Computed values

| crystal | symmetry | case | method | result | observed |
|---|---|---|---|---|---|
| As2S3 | P63cm | - | r2SCAN+rVV10 | mass per unit volume 3.19 g/cm³; ΔE vs. competing phases 26 meV per atom; crystal binding energy relative to isolated atoms 3.22 eV per atom | As2S3 (orpiment, P21/c): density 3.49 g/cm³ (specific gravity); As2S3 (phase not stated): cohesive energy 3.32 eV per atom (heats of formation) |
| La9Ce3N13 | R3 | - | r2SCAN meta-GGA | mass per unit volume 6.63 g/cm³; ΔE vs. competing phases 42 meV per atom; crystal binding energy relative to isolated atoms 5.89 eV per atom | - |
| O12 Sr4 Ta3 Ti1 | No. 123 | - | r2SCAN meta-GGA | mass per unit volume 7.30 g/cm³; ΔE vs. competing phases 32 meV per atom; crystal binding energy relative to isolated atoms 6.73 eV per atom; density of states at the Fermi level 0.19 per eV per atom | - |
| Al1 Na3 Nb2 O6 | No. 166 | - | r2SCAN meta-GGA | mass per unit volume 5.02 g/cm³; ΔE vs. competing phases 15 meV per atom; crystal binding energy relative to isolated atoms 5.63 eV per atom | - |
| Al8 Ge1 Sc3 | No. 12 | - | r2SCAN meta-GGA | mass per unit volume 3.44 g/cm³; ΔE vs. competing phases 30 meV per atom; crystal binding energy relative to isolated atoms 4.18 eV per atom; density of states at the Fermi level 0.34 per eV per atom | - |
| CdBe4Te5 | Pma2 | no spin | r2SCAN+rVV10 | mass per unit volume 5.30 g/cm³; crystal binding energy relative to isolated atoms 3.36 eV per atom | - |
| B4 Fe1 W4 | No. 38 | - | r2SCAN meta-GGA | mass per unit volume 14.90 g/cm³; ΔE vs. competing phases 8 meV per atom; crystal binding energy relative to isolated atoms 7.18 eV per atom; density of states at the Fermi level 0.38 per eV per atom | - |
| Ir2 Os1 Te6 | No. 62 | - | r2SCAN meta-GGA | mass per unit volume 10.19 g/cm³; ΔE vs. competing phases 1 meV per atom; crystal binding energy relative to isolated atoms 4.28 eV per atom | - |